Calculated properties

* bare Rh(111), surface Rh atom (bonded to 9 Rh, and to N and Si of the adsorbate; 0.1 Å above the adsorbate-free surface's top heavy atom) beside reacted SiMe3(NHSiMe3) (split into C4H13NSi2 (on Rh) and 2 × CH3 (on Rh)), coverage 1.01 per nm²: PBEsol ΔSCF on r2SCAN+rVV10 geometries (remark: its lab check passed, but had no case like this; other products may be lower) Rh 3d5/2 core-level binding energy (CLBE, Fermi-level reference, aligned to one measured peak) 307.09 eV, binding energy offset of the rhodium 3d5/2 photoemission peak from the substrate's own peak -0.13 eV